Calculated properties

Ru(C₃H₂O₄)(OH)(H₂O)₄⁻ (aq), octahedral, singlet, ligand bound by 1 carboxyl O; ligand, in any protonation state: malonate | ωB97M-V/SMD//B3LYP-D4 with no outer waters | WBI of the Ru–O bond to the ligand's carboxyl group: 0.35 | Ru–hydroxido Wiberg BO: 0.43 | minimum Ru–water Wiberg bond order: 0.24 | largest Ru–water Wiberg bond order: 0.30